Compound, Case, Method, Remark, Result
amorphous SiO₂ with 4.1 OH/nm², "reaction O-H* + SiPh(OMe)3 → O-SiPh(OMe)2* + MeOH (first ligand exchange), 1.45 nm² cell", rev-vdW-DF2//r2SCAN+rVV10, r2SCAN+rVV10 missed its lab check on barriers; one patch of a glass that a learned potential made, "E_a (relative to the adsorbed state) 1.34 eV; transition-state energy relative to the separated reactants -0.04 eV; backward barrier from the adsorbed products 1.15 eV; maximum uphill energy along the full pathway through desorption, from any state to any later one 1.34 eV"
gas-phase dissociative ionization e⁻ + AlMe2(NMe2) → AlMe2⁺ + NMe2 + 2 e⁻, -, CCSD(T)//ωB97X-D3(BJ), not checked against measurements, thermochemical threshold E_th(0 K) 10.32 eV
step from cyclo[CCHCHCH(O)CHCH]* and O* (initial state) to cyclo[CCCHCH(O)CHCH]* and OH* (final state) on the Mo(110) facet, -, rev-vdW-DF2, -, "C-H separation at the saddle point for the dissociating bond 1.58 Å; H-O bond length in the transition state (forming bond) 1.21 Å; imaginary frequency of the transition state (magnitude, rigid slab) 1474 1/cm; Q_ads^TS (Bader, net) -2.80 e; zero-point energy contribution to the forward activation barrier -0.12 eV"
Sb-doped wurtzite AlN with Sb on 8.33% of cation sites, "stress-free, one quasi-random Al44Sb4N48 cell, single domain", DFT (r2SCAN), the same calculation in r2SCAN+rVV10 missed its lab check, "d33 3.0 pm/V; d31 -1.6 pm/V; d15 -0.9 pm/V; clamped-film piezoelectric coefficient d33,f along c 2.13 pm/V"
low-density non-crystalline InGaZnO₄ (mass density 5.53 g/cm³), "O atom (bonded to 1 In, 1 Ga and 1 Zn; 3.30 Å from the defect) at an O vacancy holding one H (charge -1; as H on metal; the missing O was bonded to 2 In and 1 Zn; nearest metals Zn at 1.7 Å, In at 1.7 Å, In at 2.3 Å, Zn at 3.2 Å and In at 3.3 Å)", LAK on r2SCAN geometries, "such values missed their lab check; a learned potential made the glass; metals trap two of the electrons, and in HSE06 such forms are almost never as stable as charge +1", C_Q(¹⁷O) 3.73 MHz
Sn substituting for Al at the (101)[010] symmetric tilt grain boundary in θ-CuAl2, "substituting for Al 1.6 Å from the boundary plane, one solute atom per 0.92 nm²", DFT (r2SCAN), not checked against measurements; a lower structure of the clean boundary exists, ΔE_seg from a substitutional site in bulk CuAl₂ (negative = attractive) -0.10 eV
gas-phase dissociative electron attachment e⁻ + ZrEtCl2 → ZrCl2 + C2H5⁻, -, ωB97M-V//ωB97X-D3(BJ), not checked against measurements, thermochemical threshold E_th(0 K) 3.25 eV
dissociation of adsorbed MoNBr₂ into adsorbed MoNBr and Br on Mo/N-terminated β-Mo₂N(001), -, r2SCAN+rVV10//rev-vdW-DF2, the same calculation in rev-vdW-DF2 missed its lab check; the saddle has no imaginary mode on a rigid slab; an earlier saddle may be higher, barrier height from the adsorbed reactant to the transition state 0.15 eV
H_O substitutional defect in an Mo(110)/amorphous Al₂O₃/Mo(110) metal-insulator-metal stack, "8.8 Å from the electrode's outer plane at interface 1, in the amorphous Al2O3, at a site bonded to 3 Al, 8.9×10¹³ per cm²", DFT (r2SCAN), one site in one model; the defect moves or rebonds away from this site, "defect charge state q at the Fermi level of the electrode 1 e; Bader electrons gained by the electrode from the defect 0.33; Bader charge on H -0.80 e; shortest bond length of the H atom, to Al 1.6 Å"
cubic scandium oxide, substitutional phosphorus on the oxygen site (P_{O}), DD-RSH-CAM, a further charge may be stable; this method missed its lab check, upper limit of the stable charge-state range 5 e; lowest stable charge state q -1 e
gas-phase reaction Co(CO)3 → Co(CO)2 + CO, -, ωB97M(2)//PBE0-D3(BJ), this method missed its lab check, bond dissociation enthalpy (BDE) at 298 K 149.2 kJ/mol
gas-phase dissociative electron attachment e⁻ + Si(O)MeCl → SiOCl⁻ + CH3, -, B2GP-PLYP-D3(BJ)//ωB97X-D3(BJ), not checked against measurements, thermochemical threshold E_th(0 K) 0.50 eV
B substituting for one Nb atom in the first layer of the Nb(110) surface, B relaxes off the site, rev-vdW-DF2, -, B height above the topmost atoms of the clean surface -0.56 Å; off-site displacement of B 0.91 Å; B–Nb nearest-neighbour distance 2.36 Å; atoms-in-molecules (AIM) charge of boron -1.14 e; max. host atom displacement 0.14 Å
asymmetric (1̄ 5̄ 7)/(1 7̄ 5) interface between two C54 TiSi₂ grains misoriented by 30°, with a the shortest axis and c the longest, PBEsol + Landauer transport, the same calculation in r2SCAN missed its lab check on pure metals' clean boundaries, resistance–area product (RA) 2.03 fΩ m²; average electron reflection coefficient 55.3 %; area-normalized Landauer conductance 0.2728 ×10¹⁵ S/m²
HF₂⁻-induced splitting of the Si–O bond in the borosilicate glass model SiF₃-OB(OH)₂ under aqueous conditions, "3 further explicit waters, etchant at 1 mol/L, associative path", ωB97M-V/SMD//B3LYP-D4, "this method missed its lab check; no saddle was found, so a constrained structure stands in for it", electronic energy of the first saddle point (Si–F bond formation) measured from the separated reactants -38.2 kJ/mol
"tetragonal (P42/nmc) Hf₀.₅Zr₀.₅O₂ co-doped with Y on 6.25% and Sc on 6.25% of the cation sites, with compensating vacancies on 3.12% of the O sites", "stress-free, one quasi-random Hf14Zr14Y2Sc2O62 cell", r2SCAN+rVV10, this method missed its lab check; the polar phase is strongly distorted, ΔE relative to the polar Pca2_1 phase -3.7 meV per formula unit
Σ39 (111) twist grain boundary in diamond-cubic Si, -, hybrid DFT (HSE06), "from thin grains and few k-points, so it can be tenths of an eV off", theoretical E_gap 1.37 eV; highest occupied eigenvalue relative to the bulk VBM -0.10 eV; lowest unoccupied level relative to the bulk CBM 0.14 eV
A-lanthanum oxide, "substitutional manganese on the lanthanum site (Mn_{La}), net spin 3 μB at charge +1 and 4 μB at charge 0, in a metastable form at charge 0", DD-r2SCAN, one charge is never the lowest (negative U), (+/0) CTL above the VBM 1.99 eV; (+/0) CTL below the CBM 4.04 eV
amorphous In-Ga-Zn oxide (In:Ga:Zn = 5:1:6), "O atom (bonded to 4 Zn; 2.54 Å from the defect) at an O vacancy (charge +2; the missing O was bonded to 2 In and 2 Zn; nearest metals Zn at 2.3 Å, In at 2.4 Å, Zn at 2.5 Å, In at 2.6 Å and Zn at 3.0 Å)", DFT (r2SCAN), such values missed their lab check; a learned potential made the glass, C_Q(¹⁷O) 1.91 MHz; asymmetry η_Q of the quadrupole coupling tensor 0.69
a-InGaZnO (In:Ga:Zn = 2:1:1), "In atom (bonded to 6 O; 3.86 Å from the defect) at an O vacancy (charge 0; the missing O was bonded to 1 In and 2 Ga; nearest metals In at 1.5 Å, Ga at 1.7 Å, Ga at 2.8 Å, Zn at 3.2 Å and Zn at 3.3 Å)", LAK on r2SCAN geometries, "such values missed their lab check, which had only other elements; a learned potential made the glass", C_Q(¹¹⁵In) 158 MHz
SiF₃ + OH dissociation channel of the isolated SiF₃(OH) molecule, -, CCSD(T)//ωB97X-D3(BJ), not checked against measurements, BDE at 0 K 6.00 eV
"AlN (101̄0) surface, NH₂:Al = 1:1 and H:N = 1:1 in the top layer, NH₂ on Al and H on N", "reaction N-H* + SiH3(NiPr2) → N-SiH3* + HNiPr2 (first ligand exchange), 0.93 nm² cell", RPBE//r2SCAN+rVV10, not checked against measurements, "adsorption energy before reaction (negative if bound) 0.39 eV; overall reaction energy, from separated reactants to separated products -0.02 eV; reaction energy ΔE, separated reactants → separated products, at the most favorable site found -0.18 eV; E(adsorbed products) − E(separated reactants), before desorption 0.36 eV; desorption energy E_des (gaseous product) -0.38 eV"
layer of (100)-oriented o-Hf₀.₅Zr₀.₅O₂ with an amorphous SiO₂ underlayer, O atom (bonded to 1 Zr at 2.08 Å and 2 Hf at 2.10 to 2.23 Å; 1.9 Å into the orthorhombic Hf0.5Zr0.5O2 from the interface) in a stack, PBEsol ΔSCF on HSE06 geometries, atoms' shifts narrowly missed their lab check; one small model of the interface; the alloy is an ordered stand-in, shift in oxygen 1s binding energy from the average for atoms inside the orthorhombic-phase Hf₀.₅Zr₀.₅O₂ 0.04 eV; initial-state part of the O 1s shift (relative to the mean line inside the orthorhombic Hf0.5Zr0.5O2) 0.05 eV; final-state (screening) part of the O 1s shift (relative to the mean line inside the orthorhombic Hf0.5Zr0.5O2) -0.01 eV
the gas-phase dissociative electron attachment e⁻ + SiHEt3 → SiHEt2 + C2H5⁻, -, r2SCAN-D4//ωB97X-D3(BJ), not checked against measurements, thermochemical threshold E_th(0 K) 3.79 eV